When the gas-phase oxidative addition of H₂ to Rh(acac) to form RhH₂(acac) (acac: acetylacetonate) is calculated with PW6B95-D3(BJ)//ωB97X-D3(BJ) (remark: the same calculation in ωB97M-V missed its lab check on transition metals' reaction enthalpies; a ground state's spin is unsure; a species has a lower, rearranged form), the enthalpy change from reactants to products at 298 K is -65.9 kJ/mol. We ran ωB97M-V//ωB97X-D3(BJ) on the gas-phase conversion of SiF₄ to SiF₃I via protonolysis by HI with release of HF and found that its enthalpy change from reactants to products at 298 K is 81.3 kJ/mol, its ΔG of reaction at 100 °C and 1 bar is 77.0 kJ/mol, its ΔG of reaction at 200 °C and 1 bar is 75.8 kJ/mol, its ΔG of reaction at 300 °C and 1 bar is 74.4 kJ/mol and its ΔG of reaction at 400 °C and 1 bar is 73.0 kJ/mol. We ran r2SCAN-D4//PBE0-D3(BJ) on the gas-phase reaction Al(N(CH3)2)2(dmap) → Al(CH3NCH2CH(CH3)O)(N(CH3)2)2 + CH3 (dmap: 1-dimethylamino-2-propoxide) (remark: not checked against measurements) and found that its molar enthalpy of reaction at 298 K is 252.9 kJ/mol. When the gas-phase reaction CH3N(CH3)CH2CHNCH3 → CH3NCHCH2 + N(CH3)2 is calculated with RPBE//PBE0-D3(BJ) (remark: not checked against measurements), the molar enthalpy of reaction at 298 K is 213.8 kJ/mol. We ran r2SCAN+rVV10//PBE0-D3(BJ) on the gas-phase reaction Al(CH3CH(CH2)CH3)2I → Al(CH3CH(CH2)CH3)(CH3)I + CH3CHCH2 (remark: not checked against measurements) and found that its molar enthalpy of reaction at 298 K is 83.1 kJ/mol. When the gas-phase reaction HfCp2Cl2 + Si(O)(OSiH3)2 → Hf(OSi(OSiH3)2(cyclo[CHCHCHCHCH]))CpCl2 (second reactant: a molecular model of a silanone, which is an Si=O; surface modeled: silica) is calculated with PBE0-D3(BJ)//ωB97X-D3(BJ) (remark: not checked against measurements), the enthalpy change from reactants to products at 298 K is -248.8 kJ/mol. When the gas-phase reaction BH2(NHtBu) → BH + tBuNH2 is calculated with r2SCAN-D4//PBE0-D3(BJ) (remark: not checked against measurements; the program warned about an electronic state), the reaction enthalpy change, ΔH_rxn (298 K) is 520.7 kJ/mol. When the gas-phase reaction cyclo[CH(CH2CH3)CH2CH2CH2CH2] → cyclo[CH2CH2CH2CH2CH] + C2H5 is calculated with r2SCAN+rVV10//PBE0-D3(BJ), the molar enthalpy of reaction at 298 K is 311.6 kJ/mol. When the gas-phase reaction Ti(NEtMe)4 + SiH4 → TiH(NEtMe)3 + SiH3(NEtMe) is calculated with r2SCAN-D4//PBE0-D3(BJ) (remark: not checked against measurements), the reaction enthalpy change, ΔH_rxn (298 K) is 61.1 kJ/mol. When the gas-phase reaction SiH2I2 → SiI2 + H2 is calculated with ωB97M(2)//PBE0-D3(BJ) (remark: not checked against measurements), the molar enthalpy of reaction at 298 K is 138.4 kJ/mol. We ran r2SCAN-D4//ωB97X-D3(BJ) on the gas-phase reaction HfI4 + Si(NH2)(OSiH3)3 → Hf(NHSi(OSiH3)3)I3 + HI (second reactant: a molecular model of an amino group on oxide; surface modeled: silicon oxynitride) (remark: not checked against measurements; the pair has a much lower bound form, so the molecule may stay on the site instead; the new group bends back onto the metal, which a surface may not allow) and found that its enthalpy change from reactants to products at 298 K is 18.8 kJ/mol. When the gas-phase protolysis Rh(acac)(cod) + HI → Rh(cod)I + Hacac (Hacac: acetylacetone (enol), acac: acetylacetonate, cod: 1,5-cyclooctadiene) is calculated with r2SCAN-D4//ωB97X-D3(BJ) (remark: the same calculation in ωB97M-V missed its lab check on transition metals' reaction enthalpies), the enthalpy change from reactants to products at 298 K is 28.3 kJ/mol. When the gas-phase reaction Co2(CO)8 → Co2(CO)7 + CO is calculated with r2SCAN+rVV10//PBE0-D3(BJ) (remark: not checked against measurements; a ground state's spin is unsure), the molar enthalpy of reaction at 298 K is 124.0 kJ/mol. When the gas-phase reaction Hf(CH3O)(MeCp)2(CH3) → Hf(MeCp)2(CH3) + CH3O is calculated with RPBE//PBE0-D3(BJ) (remark: not checked against measurements), the molar enthalpy of reaction at 298 K is 375.0 kJ/mol. We ran r2SCAN-D4//PBE0-D3(BJ) on the gas-phase reaction Nb(NEtMe)5 + NH3 → Nb(NH2)(NEtMe)4 + HNEtMe (remark: not checked against measurements) and found that its reaction enthalpy change, ΔH_rxn (298 K) is -2.4 kJ/mol. When the gas-phase silylation reaction Rh(CH₂CHCH₂)₃ + SiH₄ → Rh(CH₂CHCH₂)₂(SiH₃) + CH₃CHCH₂ is calculated with PBE0-D3(BJ)//ωB97X-D3(BJ) (remark: not checked against measurements), the enthalpy change from reactants to products at 298 K is -55.7 kJ/mol.